DFT results

HSE06 gives an O vacancy close to the interface between SiO₂ and the underlying Si₃N₄ (layer: amorphous SiO₂, distance from interface 1: 1.5 Å, bonded atoms: 2 Si, Fermi level: VBM of a-Si₃N₄, reference: O₂ molecules) (remark: one site in one model; not converged with the cell's size; not checked against measurements) an E^f (q = +2) of 4.82 eV.
r2SCAN+rVV10//rev-vdW-DF2 gives Ti(CH₃)Cl₂ adsorbed on the (131) surface of C54-phase TiSi₂ with mixed Si/Ti termination (lattice parameters a < b < c) (remark: the same calculation in rev-vdW-DF2 missed its lab check) a formation energy relative to Ti(s), CH₄(g), HCl(g) and H₂(g) of -5.32 eV.
RPBE//rev-vdW-DF2 gives the adsorbed Ta(CH₃O)(NH) species on the N-terminated (101̄1) facet of ε-phase TaN (remark: the same calculation in rev-vdW-DF2 missed its lab check) a reaction energy of formation from solid tantalum and the gases CH₄, H₂O, NH₃ and H₂ of -1.04 eV.
r2SCAN+rVV10//rev-vdW-DF2 gives atomic O coadsorbed with Cp on Rh(111) (Cp preadsorbed at 1.3 per nm²) (surface cell area 1.57 nm²) (remark: the same calculation in rev-vdW-DF2 missed its lab check on clean surfaces; the slab's lower magnetic state isn't used) a formation energy with H₂O(g) and H₂(g) as reference states of 0.17 eV.